## HfO2: monoclinic HfO2 with 2 Al added, and 2 Hf and 1 O removed, structure 608c8e
PBEsol results
energy difference ΔE with respect to the starting configuration: -0.55 eV

## Si: the Si(001) surface with 1 C, 2 Si and 2 H added, structure f97d5d
PBEsol results
energy difference ΔE with respect to the starting configuration: -0.87 eV

## Al2O3: α-Al2O3 with 1 Mg and 2 H added, and 1 Al removed, in charge state +1, structure 182edf
PBEsol results
energy difference ΔE with respect to the starting configuration: -0.07 eV

## SiO2: α-quartz with 1 N and 3 H added, in charge state +1, structure 74dbec
r²SCAN results
energy difference ΔE with respect to the starting configuration: -6.55 eV

## AlN: AlN with 1 C added, and 1 Al and 2 N removed, in charge state +1, structure acd9c4
PBEsol results
energy difference ΔE with respect to the starting configuration: -0.87 eV

## SiC: 4H-SiC with 3 C removed, structure a740ee
PBEsol results
energy difference ΔE with respect to the starting configuration: -0.77 eV

## Ge: germanium with 2 C added and 3 Ge removed, structure b8252f
PBEsol results
energy difference ΔE with respect to the starting configuration: -0.18 eV

## MoS2: monolayer MoS2 with 1 Cl, 1 N and 1 H added, and 1 S removed, structure bcc11a
PBEsol results
energy difference ΔE with respect to the starting configuration: -1.75 eV

## InP: the InP(110) surface with 2 O and 1 S added, structure 66dc1c
PBEsol results
energy difference ΔE with respect to the starting configuration: -0.52 eV

## MgO: MgO with 2 B, 1 C and 1 O added, and 2 Mg removed, in charge state +1, structure 60d76f
PBEsol results
energy difference ΔE with respect to the starting configuration: -3.58 eV

## Ru: the Ru(0001) surface with 1 F and 2 Ru added, structure 11f79f
PBEsol results
energy difference ΔE with respect to the starting configuration: -0.54 eV

## WS2: monolayer WS2 with 3 S removed, structure b2903f
PBEsol results
energy difference ΔE with respect to the starting configuration: -0.27 eV